formula; case; method; remark; binding energy relative to ½ H₂ (negative = more stable than ½ H₂) [eV]
atomic H adsorbed on bare diamond(100), with symmetric dimers (2×1); coverage 0.99 per nm²; ωB97M-V//r²SCAN+rVV10; the same calculation in r2SCAN+rVV10 missed its lab check; -1.72